B11 TiAg (space group P4/nmm), Mg-on-Ti substitution, 1 out of 16 / PET-OMat-S (machine-learned potential) / energy of substitution 0.61 eV
(110) tetragonal AgBO2 surface (space group I-42d), 4.9 Å thick layer / DFT-r2SCAN / ionization potential (IP) 5.54 eV
tetragonal TaMo3 (space group P4/mmm), vanadium-on-Mo substitution (site 1 of 4), 1 out of 24 / r²SCAN+SOC / mean density of states in a window of roughly ±0.4 eV centred on EF 0.540 states/eV per atom
Pd8Ge (space group I4/mmm), neutral Pd vacancy (next to 1 Ge and 11 Pd), 27-atom cell / HSE12s / mean density of states in a window of roughly ±0.4 eV centred on EF 0.729 states/eV per atom
TiNbMnRu (space group P4mm), (110) surface, 10.7 Å film / DFT-r2SCAN / surface energy per unit area 2.85 J/m2
Ge4SSe2Te, sheet / DFT-PBEsol / E_vac − E_CBM 3.45 eV
tetragonal Cs2ThBr5I (space group I4mm), Sr-on-Cs substitution, 1 out of 8 / DFT-PBEsol / total spin magnetic moment of the cell 1 Bohr magnetons / maximum spin magnetic moment on a single atom 0.193 Bohr magnetons
(010) orthorhombic Au3In2Bi surface (space group Cmcm), 7.7 Å thick layer / DFT-r2SCAN / mean density of states in a window of roughly ±0.2 eV centred on EF 0.511 states/eV per atom